Simulation summary

Crystal  Space group  Case  Functional  Result
Sn2PbSi  P-4m2  on the lattice of Sn2GeSi  LAK  near-Fermi-level density of states (DOS, window half-width ≈ 0.2 eV) 0.033 states/eV per atom
Al2NbTi  P4/mmm  -  BLYP  near-Fermi-level density of states (DOS, window half-width ≈ 0.2 eV) 0.693 states/eV per atom
ordered W0.5Mo0.5  R-3m  -  PW91  near-Fermi-level density of states (DOS, window half-width ≈ 0.2 eV) 0.796 states/eV per atom; Fermi-surface average of vF 6.598 10⁵ m/s
ordered Hf0.25Ti0.75Si0.5Ge0.5  Pm  3 GPa  WC  near-Fermi-level density of states (DOS, window half-width ≈ 0.2 eV) 0.278 states/eV per atom